Simulation summary

Compound & Symmetry & Theory & Average distance from La to its 15 nearest neighbors [Å] & Average distance from Ca to its 15 nearest neighbors [Å] \\
\hline
CaLa3InSnGe4 & Pm & r²SCAN & 3.557 & 3.536 \\